DFT results

At the r2SCAN level, strontium arsenate (Sr3(AsO4)2) (R-3m) shows a modulus of rigidity (G) of 44 GPa and a modulus of elasticity in tension of 115 GPa.
At the r²SCAN+rVV10 level, Bi2Sb2Te3 (R-3m) shows a modulus of rigidity (G) of 20.7 GPa and a modulus of elasticity in tension of 51.9 GPa.
According to r2SCAN, La2OsPtAl2 (Pmc21) has a modulus of rigidity (G) of 23 GPa and a modulus of elasticity in tension of 63 GPa.
At the r2SCAN level, La32CTe23 (I-4) shows a modulus of rigidity (G) of 29 GPa and a modulus of elasticity in tension of 75 GPa.
At the r²SCAN+rVV10 level, V2O5·3H2O (C2) shows a modulus of rigidity (G) of 18 GPa and a modulus of elasticity in tension of 47 GPa.
According to r2SCAN, Ti3CN (P3112) has a modulus of rigidity (G) of 132 GPa and a modulus of elasticity in tension of 325 GPa.
At the r2SCAN level, CoNi2 (Immm) shows a modulus of rigidity (G) of 102 GPa and a modulus of elasticity in tension of 266 GPa.
At the r²SCAN+rVV10 level, ordered In0.5Ga0.25Al0.25As (R3m) shows a modulus of rigidity (G) of 35 GPa and a modulus of elasticity in tension of 90 GPa.
According to r²SCAN+U, Na15W4O20 (P-1) has a modulus of rigidity (G) of 40 GPa and a modulus of elasticity in tension of 99 GPa.
According to r²SCAN+rVV10, LuCdAsSe (P3m1) has a modulus of rigidity (G) of 24 GPa and a modulus of elasticity in tension of 65 GPa.
At the r2SCAN level, Zr2BeAl3 (R-3m) shows a modulus of rigidity (G) of 108 GPa and a modulus of elasticity in tension of 250 GPa.
According to r²SCAN+rVV10, ordered AlAs0.25P0.75 (P63mc) has a modulus of rigidity (G) of 48 GPa and a modulus of elasticity in tension of 122 GPa.
At the r2SCAN level, LiZr3Zn2N (Fd-3m) shows a modulus of rigidity (G) of 68 GPa and a modulus of elasticity in tension of 171 GPa.
According to r²SCAN+rVV10, In7AsP6 (I-4m2) has a modulus of rigidity (G) of 33 GPa and a modulus of elasticity in tension of 85 GPa.
According to r2SCAN, Ca5Mg4Si4 (I4/m) has a modulus of rigidity (G) of 33 GPa and a modulus of elasticity in tension of 81 GPa.
At the r²SCAN+rVV10 level, Nb3Ge5As (C2) shows a modulus of rigidity (G) of 116 GPa and a modulus of elasticity in tension of 279 GPa.
According to r2SCAN, MgHfN2 (I41/amd) has a modulus of rigidity (G) of 158 GPa and a modulus of elasticity in tension of 377 GPa.
According to r2SCAN, WRe5Ga6Si6 (Pmm2) has a modulus of rigidity (G) of 163 GPa and a modulus of elasticity in tension of 392 GPa.
At the r2SCAN level, PbY6Ge2S14 (P3) shows a modulus of rigidity (G) of 31 GPa and a modulus of elasticity in tension of 81 GPa.
At the r2SCAN level, CaLa2Co (Pnma) shows a modulus of rigidity (G) of 13 GPa and a modulus of elasticity in tension of 33 GPa.
According to PBEsol, TaAlGe (Cmcm) has a modulus of rigidity (G) of 90 GPa and a modulus of elasticity in tension of 223 GPa.
According to r²SCAN+U, Cr2MoO6 (Pbcn) has a modulus of rigidity (G) of 116 GPa and a modulus of elasticity in tension of 296 GPa.
At the r2SCAN level, PtCu7 (Fm-3m) shows a modulus of rigidity (G) of 67 GPa and a modulus of elasticity in tension of 178 GPa.
According to r2SCAN, Sc3Al (P63/mmc) has a modulus of rigidity (G) of 45 GPa and a modulus of elasticity in tension of 111 GPa.
At the r2SCAN level, Mn2Co8Ir10B (R3m) shows a modulus of rigidity (G) of 136 GPa and a modulus of elasticity in tension of 345 GPa.
At the r2SCAN level, RhTi3Se6 (P-31m) shows a modulus of rigidity (G) of 47 GPa and a modulus of elasticity in tension of 118 GPa.
At the r²SCAN+rVV10 level, Ra4BaO5 (I4/m) shows a modulus of rigidity (G) of 34 GPa and a modulus of elasticity in tension of 88 GPa.
At the r2SCAN level, Cs2TeBrClF4 (P21/c) shows a modulus of rigidity (G) of 5 GPa and a modulus of elasticity in tension of 13 GPa.
At the r2SCAN level, BaAc2Al2TiO9 (P63/mmc) shows a modulus of rigidity (G) of 107 GPa and a modulus of elasticity in tension of 269 GPa.
At the r²SCAN+rVV10 level, Ga2Al7As9 (P3m1) shows a modulus of rigidity (G) of 45 GPa and a modulus of elasticity in tension of 114 GPa.
At the r²SCAN+U level, NiTi(PO4)2 (C2/m) shows a modulus of rigidity (G) of 71 GPa and a modulus of elasticity in tension of 173 GPa.
According to r2SCAN, Ca7CdO8 (P4/mmm) has a modulus of rigidity (G) of 79 GPa and a modulus of elasticity in tension of 193 GPa.